Q: What does r²SCAN give for W on Hf's site next to a vacancy of O in HfZrO4 (Pc) (polar orthorhombic phase, Hf and Zr in alternate (001) planes, charge -2, on the O site with 2 Zr at 2.04 to 2.16 Å and 1 Hf at 2.13 Å) (remark: such values missed their lab check)?
A: The O 1s XPS binding energy shift from the pristine host (initial-state approximation, one atom 4.0 Å away from the defect center) is -0.43 eV and the O 1s XPS binding energy shift from the pristine host (initial-state approximation, one atom 4.6 Å away from the defect center) is -0.39 eV.

Q: What does r²SCAN give for Ge on Al's site next to Y on Al's site in α-Al2O3 (R-3c) (charge -1) (remark: such values missed their lab check)?
A: The O 1s XPS binding energy shift from the pristine host (initial-state approximation, one atom 3.3 Å away from the defect center) is -0.56 eV, the O 1s XPS binding energy shift from the pristine host (initial-state approximation, one atom 3.5 Å away from the defect center) is -0.59 eV, the O 1s XPS binding energy shift from the pristine host (initial-state approximation, one atom 3.7 Å away from the defect center) is -1.05 eV, the O 1s XPS binding energy shift from the pristine host (initial-state approximation, one atom 3.9 Å away from the defect center) is -0.65 eV and the O 1s XPS binding energy shift from the pristine host (initial-state approximation, one atom 4.0 Å away from the defect center) is -0.58 eV.

Task: estimate the r²SCAN result for a carbon–lithium defect pair (C_O–Li_i) in monoclinic hafnium oxide (-1 charge state, on the oxygen site with 4 hafnium neighbors between 2.14 and 2.25 Å) (remark: such values missed their lab check).
Answer: O 1s XPS binding energy shift from the pristine host (initial-state approximation, one atom 2.2 Å away from the defect center) -0.02 eV, O 1s XPS binding energy shift from the pristine host (initial-state approximation, one atom 2.3 Å away from the defect center) -0.20 eV, initial-state O 1s core-level binding energy shift relative to pristine bulk for an atom 2.6 Å from the defect center (3rd highest value among 3 inequivalent site types at that distance) -0.37 eV, O 1s BE shift vs. defect-free bulk in the initial-state approximation (single atom 2.6 Å from the defect centre, 2nd highest in value of 3 environments at this distance) -0.14 eV, O 1s binding energy shift from the defect-free crystal in the initial-state approximation, for one atom 2.6 Å from the defect centre (highest value of 3 site types at this distance) -0.04 eV and O 1s XPS binding energy shift from the pristine host (initial-state approximation, one atom 2.7 Å away from the defect center) -0.30 eV

Q: What does r²SCAN give for a magnesium–zinc defect pair (Mg_In–Zn_In) in bixbyite indium oxide (Ia-3) (0 charge state, on the indium site with 6 oxygen neighbors between 2.13 and 2.23 Å) (remark: such values missed their lab check)?
A: The O 1s XPS binding energy shift from the pristine host (initial-state approximation, one atom 1.1 Å away from the defect center) is -0.60 eV, the O 1s XPS binding energy shift from the pristine host (initial-state approximation, one atom 2.0 Å away from the defect center) is 1.83 eV, the O 1s XPS binding energy shift from the pristine host (initial-state approximation, one atom 2.6 Å away from the defect center) is -0.50 eV, the initial-state O 1s core-level binding-energy shift relative to the perfect crystal (single atom 2.8 Å from the defect center, lower value of the 2 inequivalent sites at that distance) is -0.43 eV, the initial-state O 1s core-level binding energy shift relative to the pristine crystal for an atom 2.8 Å from the defect center (higher value of 2 inequivalent site types at that distance) is -0.01 eV and the O 1s XPS binding energy shift from the pristine host (initial-state approximation, one atom 3.0 Å away from the defect center) is -0.46 eV.